At the r²SCAN+rVV10 level, the reaction Al-N + NH3 → Al-NH2 + H-N of one molecule with one Al-N bond in amorphous AlN network (at one 1.86 Å bond picked for a low product, with the attacked Al bonded to 4 N, and the leaving N to 4 Al at angles of 94°, 101° and 139° to the bond) (remark: a learned potential made the glass; other bonds change too; the attacked bond doesn't fully break; includes a lasting rearrangement of the glass) shows a transition-state ΔZPE with respect to the free molecule and the bare glass of 0.01 eV and a change in zero-point energy on reaction (from the free molecule and the empty glass) of 0.16 eV.
At the PBEsol + non-self-consistent spin-orbit coupling on rescaled r²SCAN geometries level, a freestanding (111) thin film (t = 2.28 nm) of Mo in Im-3m, no. 229 (at 300 K, for charge transport in the [10-1] direction in a slab of 25 atomic planes) (remark: not checked against measurements) shows a ballistic Landauer conductance per width of 14.7 G₀/nm, a ballistic conductance per unit cross-sectional area of 0.505 ×10¹⁵ S/m², a conductance per unit cross section relative to bulk in the ballistic limit of 0.413 and a (σ/τ)/(σ/τ)_bulk at equal constant τ of 0.151.